We ran r²SCAN+rVV10 and PBEsol+U on CrPSeS3 (space group C2/m, No. 12) and found that its highest longitudinal-optic (LO) polar mode frequency is 615 cm-1.
When CaTa2O6 (space group C2/m, No. 12) is calculated with DFT (r2SCAN), the highest longitudinal-optic (LO) polar mode frequency is 890 cm-1.
When Ca2FeTeO6 (space group P-1, No. 2) is calculated with r²SCAN+U and HSE06, the highest longitudinal-optic (LO) polar mode frequency is 776 cm-1.
When orthorhombic ZnSb (space group Pbca) is calculated with DFT (r2SCAN), the highest longitudinal-optic (LO) polar mode frequency is 202 cm-1.
We ran DFT (r2SCAN) on Li2UMo2O10 (space group P-1, No. 2) and found that its highest longitudinal-optic (LO) polar mode frequency is 955 cm-1.
When Cs2AgI3 (space group Pnma, No. 62) is calculated with r²SCAN and r²SCAN+rVV10, the highest longitudinal-optic (LO) polar mode frequency is 120 cm-1.
When Rb3AuPb4 (space group Pmmn) is calculated with DFT (r2SCAN), the highest longitudinal-optic (LO) polar mode frequency is 127 cm-1.
We ran r²SCAN+U and HSE06 on MnIn2TeO8 (space group Cmmm, No. 65) and found that its highest longitudinal-optic (LO) polar mode frequency is 839 cm-1.